| Formula | System | Functional | Remark | Lower bound on log10(r_uptake on Ru(0001) / r_uptake on SiOCH) at 350 °C | Upper limit of the log10 uptake-rate ratio Ru(0001)/SiOCH at 350 °C |
|---|---|---|---|---|---|
| Ru(0001) (bare) versus SiOCH, represented by methylated amorphous SiO2 with 2.8 Si–CH3 and 1.4 OH per nm² | initial uptake of RuO4 after the inhibitor butyl(dimethylamino)dimethylsilane (100 Pa; a full layer wherever it stays), precursor at 10 Pa | transition-state theory on optB88-vdW//r²SCAN+rVV10 (no better than guessing on published processes) | r2SCAN+rVV10 missed its lab check on sticking probabilities; first steps on ideal surfaces, not a film's selectivity; one patch of a glass that a learned potential made; the limits are for a further step that takes 1 s or no time; the slab may have a lower form; this approach missed its lab check on selectivity; uptake on Ru(0001) may be too high; uptake on SiOCH may be too low | 7.0 | 8.9 |